formula & theory & result \\
\hline
orthorhombic Sb2Se3(100)/cubic CdTe(110) junction & r²SCAN+rVV10 with HSE06 band edges & band offset VBM(film) − VBM(substrate) -0.211 eV; band offset CBM(film) − CBM(substrate) -0.162 eV \\
bilayer with SnS on top of HgI2 & HSE06 with r²SCAN's spin-orbit shift & theoretical bandgap of the bottom layer 2.56 eV; theoretical bandgap of the top layer 2.13 eV \\